DFT results

- monoclinic hafnia, Ta substitutional on Hf, q = +1: DFT (PBEsol) on-site force constant of Ta along the softest direction 29.1 eV/Å², Ta self-force constant in the principal direction of intermediate stiffness 29.6 eV/Å², on-site IFC of Ta (stiffest axis) 30.9 eV/Å²